DFT results

CoNb6 [I4/mmm]
functional: SevenNet-l3i5 (machine-learned potential)
elastic modulus C44: 13.82 GPa
isotropic Poisson ratio (VRH): 0.436
polycrystalline longitudinal sound velocity: 4.924 km s⁻¹
transverse acoustic velocity vT in polycrystalline form: 1.653 km s⁻¹
θD^el: 216.9 K

CmPt2 [Fd-3m], [111] axis strained by +1%, remaining dimensions unchanged
functional: HSE
DOS within ~0.2 eV of EF: 0.317 states/eV per atom
spin polarization near EF: 27.57 %
highest spin moment of any atom: 6.938 μ_B

Cs2KIrO6 [Fm-3m]
functional: MACE-MPA-0 (machine-learned potential)
incompressibility: 34 GPa

LiIrSi2O6 [R3]
functional: r²SCAN
elastic modulus C33: 374.2 GPa
elastic modulus C44: 84.98 GPa
isotropic Poisson ratio (VRH): 0.312
polycrystalline longitudinal sound velocity: 7.212 km s⁻¹
transverse acoustic velocity vT in polycrystalline form: 3.767 km s⁻¹
θD^el: 613.3 K